DFT results

r2SCAN+rVV10 gives Ru_3 on hydroxylated m-HfO₂(1̄11) (2.3 terminal and 2.3 bridging OH groups per nm²) (lowest-energy geometry found, no chemical reaction with the support) (remark: this method missed its lab check; rests on an intact structure that is metastable against reacting with the surface) an energy per atom relative to the bulk metal of 3.16 eV and a binding energy per atom against free atoms (positive if bound) of 3.51 eV.

r2SCAN molecular dynamics gives the recoil ejection of Cl from the surface of a-SiO₂ with free OH (reconstructed) + 0.7 HCl nm⁻² (Cl atom 0.33 Å below the topmost atom, with 1 Cl-Si bond to the surface, 6.906 eV recoil along the outward surface normal, 1.45 nm² cell, 0 K, single trajectory) (remark: a learned potential made the glass) a gain in potential energy (at 8.74 fs) of 0.77 eV, a gain in potential energy (at 17.74 fs) of 1.96 eV, a gain in potential energy (at 29.74 fs) of 3.27 eV, a gain in potential energy (at 41.74 fs) of 4.16 eV, a gain in potential energy (at 59.74 fs) of 4.81 eV and a gain in potential energy (at 80.74 fs) of 5.32 eV.